First-principles data

[r²SCAN+U] V₅Sr₃O₁₂ (Ia-3d, cubic): bulk modulus = 129 GPa
[r²SCAN+U] Li2FeF4 (P21/c): bulk modulus = 87 GPa
[DFT (r2SCAN)] Fe₃Mo₂W₂ (P6/mmm, hexagonal): bulk modulus = 235 GPa
[DFT (r2SCAN)] CsInO2 (Pbca): bulk modulus = 48 GPa